{"formula": "tetragonal Y2SiS", "sg": "#123", "xc": "DFT-HSE06", "compression modulus [GPa]": 80}
{"formula": "Ru2PtCuAl4", "sg": "C222", "xc": "MACE-MPA-0 (machine-learned potential)", "remark": "without LO-TO splitting", "ω_max(Γ) [cm^-1]": 406}
{"formula": "orthorhombic Ba2Zn4Al2SiGe", "sg": "#38", "case": "-2.25% uniaxial deformation along [001]", "xc": "PET-MAD-S 1.6 (machine-learned potential)", "lowest zone-center optical phonon frequency (negative if imaginary) [cm^-1]": 37.16}
{"formula": "orthorhombic Hg4SeTe3", "sg": "#38", "xc": "Stillinger-Weber (force field)", "lowest zone-center optical phonon frequency (negative if imaginary) [cm^-1]": 38.74}
{"formula": "tetragonal Sc3Cu2Zn", "sg": "#123", "xc": "DFT-PBEsol", "compression modulus [GPa]": 93}
{"formula": "trigonal LaYGa2Al2", "sg": "#164", "xc": "BLYP", "remark": "doubtful: it includes the strain energy of another functional's geometry", "E_f [eV per atom]": -0.57}
{"formula": "trigonal Ba2Cd2O2SeTe", "sg": "#156", "xc": "r2SCAN+D3(BJ)", "cell volume per atom [Å³ per atom]": 26.4}
{"formula": "triclinic Mn3HgTe4", "sg": "#1", "case": "uniaxial [010] strain of +3%, laterally clamped", "xc": "HSE12s", "total magnetic moment per atom [μB/atom]": 0.00}
{"formula": "orthorhombic NaLi2F3", "sg": "#71", "xc": "DFT-PBEsol", "lowest zone-center optical phonon frequency (negative if imaginary) [cm^-1]": 23.13, "⟨ε_∞⟩": 1.972, "isotropically averaged refractive index n(λ → ∞)": 1.405}
{"formula": "tetragonal ScAl5N6", "sg": "#115", "case": "+1.6% equibiaxial strain in (110), other strain components zero", "xc": "MS1", "theoretical band gap [eV]": 3.02}
{"formula": "orthorhombic Zr2Pt", "sg": "#71", "xc": "DFT-HSE06", "polycrystalline transverse sound velocity [km s⁻¹]": 2.445, "Debye temperature from elastic wave velocities [K]": 301.0}
{"formula": "Mn2Fe2HfZrSi4", "sg": "C222", "case": "+5.4% shear strain between [010] and [001]", "xc": "SOGGA", "DOS within ~0.2 eV of E_F [states/eV per atom]": 0.720, "spin polarization near the Fermi level [%]": -32.98, "maximum site-projected spin moment [μ_B]": 2.274}
{"formula": "tetragonal Rb3AgMg4Sb4", "sg": "#107", "xc": "DFT-r2SCAN", "cell volume per atom [Å³ per atom]": 33.1}
{"formula": "Hg3ZnSTe3", "sg": "Amm2", "xc": "DFT-HSE06", "cell volume per atom [Å³ per atom]": 31.3}
{"formula": "Ge2Si", "sg": "Imma", "xc": "r2SCAN-L", "remark": "doubtful: it includes the strain energy of another functional's geometry", "E_f [eV per atom]": 0.01}
{"formula": "VSn2S5Se", "sg": "P3m1", "case": "on the lattice of ZrSn2S5Se", "xc": "HSE06+D3(BJ)", "total magnetic moment per atom [μB/atom]": 0.11}